DFT results

tetragonal W3Cr2 in P4/mmm by WC (remark: doubtful: it includes the strain energy of another functional's geometry) → heat of formation 0.05 eV per atom
Yb2NiPdSb2 in P-4m2, on the lattice of Yb2PdPtSb2 by DFT-PBEsol (remark: doubtful: the cells may be in different spin or electronic states, so their differences needn't come from the stated change) → single-crystal elastic constant C44 29.02 GPa
trigonal Nb10Sn7 in P-31m by PET-OMat-S (machine-learned potential) (remark: without LO-TO splitting) → highest phonon wavenumber at q = 0 (without LO–TO splitting) 247 cm-1
trigonal Lu2C in P-3m1 by DFT (LDA) → calculated bandgap energy 0.00 eV
trigonal Ti9Mn3CN2 in P-3m1 by DFT-PBEsol → DOS near E_F (about ±0.4 eV) 0.919 states/eV per atom, spin polarization around the Fermi energy -11.10 %, largest local spin magnetic moment μ_spin 3.064 μ_B
tetragonal Nb3S2 in I4/mmm by DFT (LDA) → heat of formation -0.87 eV per atom
cubic TaMoNiAl in F-43m by DFT-r2SCAN → cell volume per atom 14.7 Å^3/atom
monoclinic TaRu3O8 in C2/m, at 5 GPa by DFT (LDA) → cell volume per atom 10.3 Å^3/atom
RbK2Yb3S6 in C2/m by DFT-r2SCAN (remark: doubtful) → average distance from each atom to its closest neighbor 2.848 angstrom, lattice parameter along the a axis 6.958 angstrom, lattice parameter b 12.05 angstrom
tetragonal Fe5Ga2Sn in I4/mmm by DFT-r2SCAN (remark: doubtful: it includes the strain energy of another functional's geometry) → heat of formation 0.10 eV per atom
Sr4NbSb3O14 in Cm, +1% biaxial strain in the (001) plane by DFT-PBEsol → E_strain 2.103 meV per atom, mean biaxial stress (tension positive) 2.622 GPa
tetragonal KNa2AsO4 in I-42m by MACE-MPA-0 (machine-learned potential) (remark: without LO-TO splitting) → highest phonon wavenumber at q = 0 (without LO–TO splitting) 751 cm-1
CoRhAl in F-43m by SOGGA → cell volume per atom 15.0 Å^3/atom
Na2PdS2 in Cmc21 by DFT-r2SCAN → cell volume per atom 19.8 Å^3/atom
Nb2MoGa2 in P4/mbm by mBEEF → DOS near E_F (about ±0.2 eV) 0.351 states/eV per atom
triclinic C6H8Tl2O4 in P-1 by DD-r2SCANH → calculated bandgap energy 5.22 eV
monoclinic CsAlS2 in C2/c, under uniaxial strain of -1.5% in the [010] direction by DFT-HSE06 → m_e* 0.33 mₑ
orthorhombic V2AlB2 in Cmmm by MACE-MPA-0 (machine-learned potential) → G_VRH 154.3 GPa, aggregate Young's modulus Y (VRH) 383.8 GPa, Poisson's ratio ν_H in the Hill approximation 0.243, polycrystalline longitudinal sound velocity 9.640 km/s, polycrystalline shear wave velocity 5.615 km/s, Debye temperature from elastic wave velocities 854.8 K
monoclinic Ag3LaGa2O6 in C2/m by DFT-HSE06 → lattice parameter along the a axis 5.579 angstrom, lattice parameter b 9.685 angstrom, cell length c 6.494 angstrom, calculated density 6.882 g cm⁻³, average distance from each atom to its closest neighbor 2.070 angstrom, conventional unit-cell parameter β 106.3 deg
trigonal Mg2PbH6 in P-31m by DFT-HSE06 → cell volume per atom 12.6 Å^3/atom
Hg6TeS3Se2, isolated sheet, +2.4% in-plane biaxial strain by DFT-r2SCAN (remark: doubtful) → EA 5.00 eV
trigonal HfSn4S4Se6 in P3m1, (0001) biaxial strain, ε = +2% by rev-vdW-DF2 → optical transition energy (median) 3.515 eV, E_strain 7.334 meV per atom, mean biaxial stress (tension positive) 2.330 GPa
Cu4AlInS6 in Cm by DFT-r2SCAN → minimum distance from Cu to its nearest neighbors 2.247 angstrom, longest Cu bond length in the first coordination shell 2.349 angstrom
hexagonal Mn5Ni in P63/mmc by MACE-MPA-0 (machine-learned potential) → heat of formation 0.03 eV per atom
monoclinic H2TeAsF5 in P21 by DFT (LDA) (remark: doubtful: the cells may differ in a second way, such as a distortion that only some of them made, so their differences needn't come from the stated change) → cell volume per atom 13.7 Å^3/atom
In3CuO in P4/mbm by DFT-r2SCAN → calculated density 7.256 g cm⁻³, average distance from each atom to its closest neighbor 2.476 angstrom, lattice parameter along the a axis 6.283 angstrom, cell length c 4.915 angstrom, ⟨d_NN⟩ (In site, 2-fold coordination) 2.392 angstrom
monoclinic ordered ZnSnAs1.5P0.5 in C2 by N12 (remark: doubtful: the gap is so narrow that the bands may be inverted) → directionally averaged hole effective mass (harmonic mean) 0.068 mₑ
Mg2ZrCu in I4/mmm by EAM (force field) → wavenumber of the lowest-lying optical phonon at the Brillouin zone centre (negative if imaginary) 88.66 cm-1
hexagonal close-packed lutetium, under uniaxial strain of -1.5% in the [11-20] direction by DFT-HSE06 → DOS near E_F (about ±0.2 eV) 1.558 states/eV per atom, avg. Fermi velocity v_F 3.161 10⁵ m/s, E_strain 1.160 meV per atom, uniaxial stress (tension positive) -0.923 GPa
monoclinic Si2GeC3 in Cm, Cm-type order, 36% pairs of dissimilar atoms by PET-OMat-S (machine-learned potential) → total energy with respect to the Cm configuration with 50% unlike-atom pairs 4.794 meV per atom
monoclinic CuAsO4 in C2/m by r2SCAN+D4 → directionally averaged hole effective mass (harmonic mean) 3.860 mₑ
tetragonal MgZn2S3 in I-4m2 by HSE06@PBE → calculated bandgap energy 3.66 eV